Computed values

With optB88-vdW, we obtain for trigonal ordered PtS₀.₅Se₁.₂₅Te₀.₂₅ (P3m1) ((0001)-plane biaxial strain: +1.5%, cell clamped out of plane) a density of states within about 0.4 eV of the Fermi energy of 0.277 states/eV per atom.